Computed values

formula	symmetry	system	method	result
GeS$_{3}$Si	P2$_{1}$/c	-	DFT-r2SCAN	modulus of rigidity 10 GPa; E-modulus 24 GPa
Ba$_{2}$S$_{8}$Sn$_{3}$	C2/m	-	DFT-r2SCAN	formation energy -1.08 eV per atom
Dy$_{6}$Ni$_{2}$Sn	Immm	-	r²SCAN+rVV10	K$_{0}$ 63 GPa
pyrochlore cadmium pyroantimonate	-	-	r²SCAN+rVV10	volume per atom 12.3 A^3/atom
AlMg$_{15}$	P-6m2	-	DFT-r2SCAN	D$_{calc}$ 1.84 g/cm³; E$_{hull}$ (compound itself excluded from the hull) 11 meV per atom; E$_{coh}$ 1.82 eV per atom; electronic density of states at the Fermi level N(E$_{F}$) 0.37 per eV per atom
ScTi2N2	C2/m	-	DFT-r2SCAN	D$_{calc}$ 4.62 g/cm³; E$_{hull}$ (compound itself excluded from the hull) 54 meV per atom; E$_{coh}$ 6.29 eV per atom; electronic density of states at the Fermi level N(E$_{F}$) 0.39 per eV per atom
BiNd$_{5}$Pd$_{2}$	I4/mcm	(001) face	DFT-r2SCAN	specific surface energy 0.73 J m-2
Co2Al5	P63/mmc	neutral Co vacancy	DFT-r2SCAN	vacancy-induced Δμ$_{tot}$ 0.00 μ_B